Calculations on the reaction SiMe3(NMe2) → SiMe3* + NMe2* (dissociative adsorption) on bare m-ZrO2(-111) (A = 1.33 nm² per surface cell) with RPBE//r²SCAN+rVV10 (remark: not checked against measurements) yield a ΔE_ads before reaction (negative if bound) of 0.30 eV, a reaction energy with the separated reactants as the zero of energy, to the product of 1.07 eV and an E_rxn at the most stable site found (product vs. separated reactants) of 0.31 eV. With rev-vdW-DF2, we obtain for an adsorbed layer of CH3O on Si-terminated Mo3Si(110) (in-plane cell area 1.35 nm²) (remark: not checked against measurements; the surface itself rearranges) a mean energy of formation per adspecies at a surface density of 11.8 nm⁻², relative to CH4(g), H2O(g) and H2(g) of 0.78 eV. Calculations on chromium replacing antimony in rhombohedral antimony tritelluride (using elemental reference phases for the atomic chemical potentials) with HSE (remark: an unsure finite-size correction; a hybrid suits this metal reservoir poorly; not checked against measurements) yield a formation energy with the Fermi level at midgap of -0.91 eV, a preferred defect charge q with the electron chemical potential at mid-gap of -1 e, a formation energy at the VBM for charge state 0 of -0.82 eV and a formation energy at the VBM for charge state -1 of -0.69 eV. Calculations on the elementary step CHNH2* + * → NH2* + CH* on Mo(110) with r²SCAN+rVV10//rev-vdW-DF2 (remark: the same calculation in rev-vdW-DF2 missed its lab check) yield a transition-state energy relative to the adsorbed reactant of 0.65 eV.